First-principles data

At the r2SCAN with HSE06 band edges level, W on BP(110) (remark: this method failed a lab check: a barrier's change between two contacts on one III–V crystal; this method failed a lab check: a barrier's change between two nitrides or other such compounds on Si or Ge) shows a barrier height Φ_Bn of 1.17 eV and a barrier height Φ_Bp of 0.78 eV.
According to HSE06, Se in place of As at the interface of TiN(001) on In0.5Ga0.5As(001) (1.44×10¹⁴ per cm²) (remark: the Fermi level reaches a band edge; an idealized interface; the same calculation in r2SCAN failed its lab check on Si and Ge) has an electron Schottky barrier height of -0.03 eV and a valence-band Schottky barrier of 0.66 eV.
At the r2SCAN+rVV10 with HSE06 band edges level, CuAu(101) on BP(110) (zinc blende structure) shows a barrier height Φ_Bn of 1.33 eV.
At the r2SCAN with HSE06 band edges level, the NiSi/Si(001) interface, with Mo segregated at the interface (remark: this method failed its lab check) shows a barrier height Φ_Bn of 0.60 eV and a barrier height Φ_Bp of 0.52 eV.